We ran DFT-r2SCAN on Sc5NiAl4 in P4/mmm and found that its states at the Fermi level per eV per atom of its element (Sc 3d) is 0.51, its states at the Fermi level per eV per atom of its element (Ni 3d) is 0.46 and its states at the Fermi level per eV per atom of its element (Al 3p) is 0.14. We ran DFT-r2SCAN on Ca5Zn2N in Pnma and found that its magnetic moment is 0.0 μB per atom. When Y2RhAuAl4 in Amm2 is calculated with DFT-r2SCAN, the mean Bader basin volume (Y) is 15.9 Å³, the mean Bader basin volume (Rh) is 33.2 Å³, the mean Bader basin volume (Au) is 34.4 Å³ and the mean Bader basin volume (Al) is 13.5 Å³. When ScCuCaS₃ in P2₁/m, monoclinic is calculated with DFT-r2SCAN, the electrons per atom (filled shells, Cu 3d) is 9.7, the band centre from the valence band top (filled shells, Cu 3d) is -2.41 eV, the electrons per atom (filled shells, Sc 3d) is 1.7, the electrons per atom (filled shells, S 3p) is 5.0 and the band centre from the valence band top (filled shells, S 3p) is -3.47 eV. We ran DFT-r2SCAN on AlCuTi₂ in P4/mmm, tetragonal and found that its quadrupole coupling size (Cu) is 21.6 MHz, its highest NQR line (Cu) is 10.8 MHz, its field gradient Vzz (Al) is -2.16 ×10²¹ V/m², its field gradient's asymmetry (Al) is 0.00, its quadrupole coupling size (Al) is 7.66 MHz and its highest NQR line (Al) is 2.30 MHz. When Zn₃Pd₂Ca₂ in C2/m, monoclinic is calculated with DFT-r2SCAN, the permittivity at 633 nm (ε1) is -12 and the permittivity at 633 nm (ε2) is 8.1. We ran DFT-r2SCAN on Ga₂Fe₂LaB in P4/mmm, tetragonal and found that its permittivity at 633 nm (ε1) is 3.1 and its permittivity at 633 nm (ε2) is 18. When Fe₃Si₄ in C2/m, monoclinic is calculated with DFT-r2SCAN, the bulk modulus is 143 GPa. When Ag₂Mg₇ in P-3m1, trigonal is calculated with DFT-r2SCAN, the bulk modulus is 49 GPa. When Ti₄Hf₃As₄ in Immm, orthorhombic is calculated with DFT-r2SCAN, the states at the Fermi level per eV per atom of its element (Hf 5d) is 0.42, the states at the Fermi level per eV per atom of its element (Ti 3d) is 0.87, the states at the Fermi level per eV per atom of its element (As 4s) is 0.010 and the states at the Fermi level per eV per atom of its element (As 4p) is 0.055. When TlCs₂PCl₆ in Fm-3m, cubic is calculated with r²SCAN+rVV10, the highest NQR line (Cl) is 15.6 MHz. We ran r²SCAN+rVV10 on La₂Ge₂Bi in Cmmm, orthorhombic and found that its colour CIELAB (L*) is 77, its colour CIELAB (a*) is 0.00, its colour CIELAB (b*) is 2 and its colour CIELAB (C*) is 2. When orthorhombic perovskite cesium lead chloride is calculated with r²SCAN+rVV10, the formation energy is -1.8 eV per atom. When Au₂BaF₈ in I-4, tetragonal is calculated with DFT-r2SCAN, the shear modulus is 8.1 GPa, the Young's modulus is 21.8 GPa, the Poisson ratio is 0.35, the density is 6.31 g/cm³, the hydrostatic bulk modulus is 22.7 GPa and the universal anisotropy index is 0.96. When AlTe in C2/m is calculated with r²SCAN+rVV10, the bulk modulus is 22 GPa. When CsAgPS3 in C2/m is calculated with r²SCAN+rVV10, the formation energy is -0.7 eV per atom. When Al₅Si in Cmmm, orthorhombic is calculated with DFT-r2SCAN, the absorption of a small sphere in water (400 to 700 nm) is 2.9 μm²/μm³ and the absorption of a small sphere in water (700 to 1350 nm) is 0.82 μm²/μm³. When monoclinic europia is calculated with DFT-r2SCAN, the mean Bader basin volume (Eu) is 15.3 Å³ and the mean Bader basin volume (O) is 14.2 Å³. When MoWErNaO₈ in I-4, tetragonal is calculated with DFT-r2SCAN, the hole mass (in the ab plane) is 2.5 m_e and the hole mass (along c) is 13 m_e. When Y₃PSe₂ in Immm, orthorhombic is calculated with DFT-r2SCAN, the elastic constant (C44) is 37.2 GPa, the elastic constant (C55) is 82.9 GPa and the elastic constant (C66) is 36.3 GPa. We ran r²SCAN+rVV10 on Sn6SbSe3S2 in C2/m and found that its plasma frequency is 3.14 eV, its rms Fermi velocity is 6.03 ×10⁵ m/s, its resistivity times mean free path is 32.6 ×10⁻¹⁶ Ω m², its lowest plasma frequency is 2.62 eV, its highest plasma frequency is 3.98 eV and its resistivity times mean free path along best axis is 22.1 ×10⁻¹⁶ Ω m². We ran r²SCAN+U+rVV10 on VK₂Cl₆ in Pnnm, orthorhombic and found that its electron density of states mass is 1.9 m_e, its effective density of conduction states at 300 K is 6.4e+19 per cm³, its distance to the next conduction band of its spin is 0.00 eV, its distance to the conduction bottom of the other spin is 0.84 eV, its hole mass is 3.6 m_e and its hole density of states mass is 2.3 m_e. We ran DFT-r2SCAN on Zn₈Ca in I4/mmm, tetragonal and found that its interband ε2 (0.5 eV) is 146, its interband ε2 (0.75 eV) is 118, its interband ε2 (1 eV) is 73, its interband ε2 (1.25 eV) is 54, its interband ε2 (1.5 eV) is 35 and its interband ε2 (2 eV) is 19. We ran DFT-r2SCAN on PtCu3Zn4 in Pmma and found that its electrons per atom (filled shells, Pt 5d) is 9.4, its band centre from the Fermi level (filled shells, Pt 5d) is -3.70 eV, its electrons per atom (filled shells, Cu 3d) is 9.8, its band centre from the Fermi level (filled shells, Cu 3d) is -3.33 eV, its electrons per atom (filled shells, Zn 3d) is 10 and its band centre from the Fermi level (filled shells, Zn 3d) is -7.73 eV.